Sr-Mg-Pd-Zn compound Sr2MgPd2Zn (space group Ibam, no. 72)
functional: r2SCAN
mean Bader effective charge Q_B of Sr: 1.28 e
mean Bader effective charge Q_B of Mg: 1.42 e
mean Bader effective charge Q_B of Pd: -1.99 e
mean Bader effective charge Q_B of Zn: 0.00 e

Ni8GeP2 (space group Immm)
functional: r2SCAN
mean Bader effective charge Q_B of Ni: 0.07 e
mean Bader effective charge Q_B of Ge: 0.19 e
mean Bader effective charge Q_B of P: -0.37 e

thallium copper rhodium fluoride Tl2CuRhF6 (space group Fm-3m, no. 225)
functional: r2SCAN
mean Bader effective charge Q_B of Tl: 0.90 e
mean Bader effective charge Q_B of Cu: 1.09 e
mean Bader effective charge Q_B of Rh: 1.48 e
mean Bader effective charge Q_B of F: -0.73 e

S4SbTi (space group C2/m, no. 12)
functional: r2SCAN+rVV10
mean Bader effective charge Q_B of Ti: 1.86 e
mean Bader effective charge Q_B of Sb: 1.55 e
mean Bader effective charge Q_B of S: -0.85 e

Sc-Mg-Au-Al compound ScMgAu2Al2 (space group P-3m1, no. 164)
functional: r2SCAN
mean Bader effective charge Q_B of Sc: 1.55 e
mean Bader effective charge Q_B of Mg: 1.61 e
mean Bader effective charge Q_B of Au: -2.93 e
mean Bader effective charge Q_B of Al: 1.35 e

potassium thallium neptunium oxide K2TlNpO5 (space group Immm, no. 71)
functional: r2SCAN
mean Bader effective charge Q_B of K: 0.85 e
mean Bader effective charge Q_B of Tl: 0.78 e
mean Bader effective charge Q_B of Np: 2.89 e
mean Bader effective charge Q_B of O: -1.08 e

La-Pd-In compound La3Pd2In3 (space group C2/m, no. 12)
functional: r2SCAN
mean Bader effective charge Q_B of La: 1.34 e
mean Bader effective charge Q_B of Pd: -1.07 e
mean Bader effective charge Q_B of In: -0.62 e

BaGe2HfO7 (space group C2, no. 5)
functional: r2SCAN
mean Bader effective charge Q_B of Ba: 1.63 e
mean Bader effective charge Q_B of Hf: 2.78 e
mean Bader effective charge Q_B of Ge: 2.48 e
mean Bader effective charge Q_B of O: -1.34 e

Rb-Pt-Pb compound RbPtPb2 (space group Cmcm, no. 63)
functional: r2SCAN
mean Bader effective charge Q_B of Rb: 0.74 e
mean Bader effective charge Q_B of Pt: -1.01 e
mean Bader effective charge Q_B of Pb: 0.14 e

HfTi2AuN (space group P4/mmm)
functional: r2SCAN
mean Bader effective charge Q_B of Hf: 1.72 e
mean Bader effective charge Q_B of Ti: 1.37 e
mean Bader effective charge Q_B of Au: -2.41 e
mean Bader effective charge Q_B of N: -2.05 e

I2Na2Rb2S (space group I4/mmm, no. 139)
functional: r2SCAN+rVV10
mean Bader effective charge Q_B of Rb: 0.81 e
mean Bader effective charge Q_B of Na: 0.85 e
mean Bader effective charge Q_B of S: -1.58 e
mean Bader effective charge Q_B of I: -0.86 e

Cu6Hg3Sb4S12 (space group R3)
functional: r2SCAN
mean Bader effective charge Q_B of Cu: 0.55 e
mean Bader effective charge Q_B of Hg: 0.55 e
mean Bader effective charge Q_B of Sb: 1.04 e
mean Bader effective charge Q_B of S: -0.76 e

Zr-Nb compound Zr5Nb (space group P-62m, no. 189)
functional: r2SCAN
mean Bader effective charge Q_B of Zr: 0.31 e
mean Bader effective charge Q_B of Nb: -1.53 e

C6H6N4O3Pb (space group P-1, no. 2)
functional: r2SCAN+rVV10
mean Bader effective charge Q_B of Pb: 1.46 e
mean Bader effective charge Q_B of C: 0.45 e
mean Bader effective charge Q_B of O: -1.26 e
mean Bader effective charge Q_B of N: -0.52 e
mean Bader effective charge Q_B of H: 0.28 e

I4Cl (space group P1)
functional: r2SCAN+rVV10
mean Bader effective charge Q_B of I: 0.11 e
mean Bader effective charge Q_B of Cl: -0.43 e

rhodium tin sulfide RhSnS3 (space group P21/m, no. 11)
functional: r2SCAN+rVV10
mean Bader effective charge Q_B of Rh: 0.58 e
mean Bader effective charge Q_B of Sn: 1.32 e
mean Bader effective charge Q_B of S: -0.64 e

Nb-Pd-Pt compound Nb5PdPt4 (space group P4/mmm, no. 123)
functional: r2SCAN
mean Bader effective charge Q_B of Nb: 1.09 e
mean Bader effective charge Q_B of Pd: -0.93 e
mean Bader effective charge Q_B of Pt: -1.13 e

AgAuF2 (space group R-3m)
functional: r2SCAN
mean Bader effective charge Q_B of Ag: 0.77 e
mean Bader effective charge Q_B of Au: 0.56 e
mean Bader effective charge Q_B of F: -0.66 e

LaMgAuZn (space group F-43m)
functional: r2SCAN
mean Bader effective charge Q_B of La: 1.38 e
mean Bader effective charge Q_B of Mg: 1.44 e
mean Bader effective charge Q_B of Au: -1.87 e
mean Bader effective charge Q_B of Zn: -0.95 e

NH4NaPO3F·H2O (space group Pc, no. 7)
functional: r2SCAN+rVV10
mean Bader effective charge Q_B of Na: 0.90 e
mean Bader effective charge Q_B of P: 3.86 e
mean Bader effective charge Q_B of O: -1.49 e
mean Bader effective charge Q_B of N: -1.21 e
mean Bader effective charge Q_B of H: 0.54 e
mean Bader effective charge Q_B of F: -0.86 e

Ni5O24P6Te (space group R3, no. 146)
functional: r2SCAN+U
mean Bader effective charge Q_B of Ni: 1.51 e
mean Bader effective charge Q_B of P: 3.88 e
mean Bader effective charge Q_B of Te: 3.57 e
mean Bader effective charge Q_B of O: -1.43 e

CuC5NH3I4 (space group P-1)
functional: r2SCAN+rVV10
mean Bader effective charge Q_B of Cu: 0.46 e
mean Bader effective charge Q_B of C: 0.14 e
mean Bader effective charge Q_B of N: -1.31 e
mean Bader effective charge Q_B of H: 0.10 e
mean Bader effective charge Q_B of I: -0.04 e

Sr4CmTi5O15 (space group C2/m)
functional: r2SCAN+U
mean Bader effective charge Q_B of Sr: 1.63 e
mean net atomic charge of curium from Bader analysis: 2.15 e
mean Bader effective charge Q_B of Ti: 2.32 e
mean Bader effective charge Q_B of O: -1.35 e

NiVTe2 (space group Cmce)
functional: r2SCAN+rVV10
mean Bader effective charge Q_B of Ni: -0.26 e
mean Bader effective charge Q_B of V: 1.09 e
mean Bader effective charge Q_B of Te: -0.42 e